compound, case, functional, remark, result
"indium zinc oxide (amorphous, 5 In per 1 Zn)", "O atom (bonded to 3 In and 1 Zn; 3.45 Å from the defect) at an O vacancy (charge 0; the missing O was bonded to 2 In and 1 Zn; nearest metals Zn at 1.7 Å, In at 2.1 Å, In at 2.5 Å, Zn at 2.7 Å and In at 3.0 Å)", DFT-r2SCAN, such values missed their lab check; a learned potential made the glass; it may ionize in a larger cell, ¹⁷O quadrupole coupling C_Q (eQV_zz/h) 5.43 MHz; quadrupolar asymmetry 0.72
"amorphous multicomponent oxide with In, Ga and Zn cations in a mole ratio of 3:2:1", "O atom (bonded to 1 In, 1 Ga and 2 Zn; 3.59 Å from the defect) at an O vacancy holding two H (charge 0; as two H on metals; the missing O was bonded to 3 In and 1 Ga; nearest metals In at 2.1 Å, Ga at 2.2 Å, In at 2.4 Å, In at 2.4 Å and Ga at 3.7 Å)", LAK on r2SCAN geometries, "such values missed their lab check; a learned potential made the glass; the sign means little, as η is near 1", ¹⁷O quadrupole coupling C_Q (eQV_zz/h) -2.85 MHz
"indium zinc oxide (amorphous, 1 In per 2 Zn)", "O atom (bonded to 1 In and 3 Zn; 2.90 Å from the defect) at an O vacancy with one H 2.5 Å away (charge -1; as H on metal; the missing O was bonded to 1 In and 3 Zn; the metals nearest to the vacant site are In at 1.6 Å, Zn at 1.8 Å, Zn at 1.8 Å, Zn at 2.1 Å and In at 3.4 Å)", DFT-r2SCAN, "such values missed their lab check; a learned potential made the glass; it may ionize in a larger cell; metals trap two of the electrons, and in HSE06 such forms are almost never as stable as charge +1", ¹⁷O quadrupole coupling C_Q (eQV_zz/h) 2.93 MHz; quadrupolar asymmetry 0.57
"amorphous multicomponent oxide with In, Ga and Zn cations in a mole ratio of 1:4:1", "O atom (bonded to 1 In and 2 Ga; 2.96 Å from the defect) (the higher in coupling of 2 such) at an O vacancy (charge +2; the missing O was bonded to 1 In, 2 Ga and 1 Zn; nearest metals In at 2.4 Å, Ga at 2.5 Å, Zn at 2.7 Å, Ga at 2.8 Å and Zn at 3.2 Å)", DFT-r2SCAN, such values missed their lab check; a learned potential made the glass; includes a lasting rearrangement of the glass, ¹⁷O quadrupole coupling C_Q (eQV_zz/h) 6.30 MHz; quadrupolar asymmetry 0.50